DFT results

Within r²SCAN, the (201) surface of SrIr2GaSi [P4/nmm] is found to have a surface energy of 1.4 J/m2. Ca2NiGa3 [Cm] was studied in r²SCAN, where its net magnetic moment equals 0.0 μB/atom. Within HSE, Hg2ZnS3 [Cmc21] is found to have a calculated least direct gap of 1.26 eV and a calculated band gap with spin-orbit coupling of 1.25 eV. Within r²SCAN, ZrTaN₃ [Ibca] is found to have a volume of 12 Å³/atom. Within a fit to the RPA's screening (on r²SCAN's bands), HgCd₂Se₂S [Cmc2₁] is found to have an inverse range of the screening of 1.18 Å⁻¹. Co₂Ni₆Cu₃ [R3̄m] was studied in r²SCAN, where its density equals 9.27 g/cm³, its energy above competing phases equals 34 meV/atom, its cohesive energy equals 4.44 eV/atom and its states at Fermi level equals 0.77 per eV per atom. Within r²SCAN, NiAs-type TiSe [P63/mmc] is found to have a net magnetic moment of 0.0 μB/atom. Within r²SCAN, Co₂Ge [Pnma] is found to have a largest atomic moment of 1.20 μB, a magnetisation of 0.58 T, a size of the spin polarisation at Fermi level of 45 % and a lead of parallel spins over the best other order of 5 meV per magnetic atom. SrScSi₄N₇ [P6₃mc] was studied in r²SCAN, where its volume equals 11 Å³/atom. The (112) surface of Th3Pd2Ge4 [C2/m] was studied in r²SCAN, where its surface energy equals 1.1 J/m2. Within r²SCAN+rVV10, MgGa2S4 [I-4] (temperature: 1000, phases: crystal) is found to have a volume of the crystal at 1000 K, by ab initio dynamics of 22.46 Å³ per atom. Sr₃Fe₂O₅ [Immm] (u: 10.1, double counting: following, kelvin: 600) was studied in PBEsol+DMFT at 600 K with U = 10.1 eV, where its magnetic ions' share of the states at the poorer edge of the gap by DMFT, taken as 0 if there is no gap or a wide band sets it equals 64 %. Ca₂LaPt₂ [R3̄] was studied in r²SCAN, where its bulk modulus equals 54 GPa. Within r²SCAN, a (101̄3) slab of Ti₂Mn₃Si [P6₃/mmc] is found to have a surface energy of 2.3 J/m2. Sr₃TiVO₇ [I4mm] was studied in r²SCAN+U (remark: the magnetic order is undecided), where its net magnetic moment equals 0.0 μB/atom. Sc₃CuGa₂ [P3̄m1] was studied in r²SCAN, where its formation energy equals -0.5 eV/atom. zinc-blende MgSe [F-43m] was studied in diffusion Monte Carlo on cohesion (with LDA's fixed nodes, against r²SCAN), where its correction by diffusion Monte Carlo to the cohesive energy equals -0.04 eV per atom. VCo₅ [Cmmm] was studied in derived from the RPA on the volume (on r²SCAN's orbitals), where its density by the RPA equals 8.80 g/cm³. Within r²SCAN+U, VO(SeO₃) [P2₁/c] is found to have a formation energy of -1.7 eV/atom. Within r²SCAN, a (101) slab of Y₃MgN [Imma] is found to have a surface energy of 1.1 J/m2. MnPdAs [P6̄2m] was studied in r²SCAN, where its shear modulus equals 18 GPa and its Young's modulus equals 51 GPa. (CH6N3)(N3O4) [P-1] was studied in r²SCAN+rVV10, where its shear modulus equals 6 GPa and its Young's modulus equals 18 GPa. CsTe₂S₄ [P1] was studied in r²SCAN, where its shear modulus equals 4 GPa and its Young's modulus equals 11 GPa. Within r²SCAN, Al₅As₃S₃ [Pmm2] is found to have a formation energy of -0.9 eV/atom.